| Compound | Symmetry | Case | measured | Functional | Result |
|---|---|---|---|---|---|
| Cu₂CdSnSe₃S | Cm | - | - | r²SCAN | bulk modulus 63 GPa |
| sodium orthoplumbate (Na₄PbO₄) | P1̄ | - | - | r²SCAN | density 4.34 g/cm³; energy above competing phases 22 meV/atom; cohesive energy 3.49 eV/atom |
| ScWOs intermetallic | Cmcm | - | - | r²SCAN+rVV10 | volume 17.2 Å³/atom |
| WRu₅ intermetallic | P6̄2m | - | - | r²SCAN | shear modulus 197 GPa; Young's modulus 494 GPa |
| Ba₂O(SeO₄) | P2₁/c | - | - | r²SCAN+rVV10 | bulk modulus 50 GPa |
| lithium hexafluoroantimonate(V) (LiSbF₆) | R3̄ | - | - | r²SCAN | density 3.94 g/cm³; energy above competing phases -151 meV/atom; cohesive energy 3.88 eV/atom |
| Ti₆CO₂ | P3̄1m | - | - | RPBE | adsorption energy of H by RPBE -0.97 eV |
| dizirconium silicide (Zr₂Si) | I4/mcm | - | density = 6 g/cm³ (C16) | r²SCAN+rVV10 | density 6.05 g/cm³; cohesive energy 6.44 eV/atom; states at Fermi level 0.432 per eV per atom |
| brookite (titania) | - | - | - | an optimally tuned hybrid (PBE-based) | calculated excess of the least direct gap over the band gap, by the optimally tuned hybrid 0.00 eV; tuned share of exact exchange at short range 21.2 %; spread of the Wannier function that it's tuned on 1.10 Å² |
| WGe2 | I4/mmm | (103) surface | - | r²SCAN | surface energy 1.77 J/m2 |
| CuGeAsTe | Pca21 | (010) surface | - | r²SCAN | surface energy 0.26 J/m2 |
| strontium yttrium tantalate (Sr₂YTaO₆) | I4/m | - | - | r²SCAN | formation energy -3.46 eV/atom |
| Sr₂Pd₃As₃ (strontium palladium arsenide) | Immm | - | - | r²SCAN | density 7.06 g/cm³; energy above competing phases -7 meV/atom; cohesive energy 4.01 eV/atom; states at Fermi level 0.30 per eV per atom |
| InIrO4 | P2/c | (110) surface | - | r²SCAN+rVV10 | surface energy 1.28 J/m2 |
| LuGaO₃ (lutetium gallium oxide) | P6₃cm | - | - | r²SCAN+rVV10 | formation energy -3.04 eV/atom |
| Ag₂ZrF₇ (silver zirconium fluoride) | Cmcm | - | - | r²SCAN+rVV10 | volume 14.8 Å³/atom |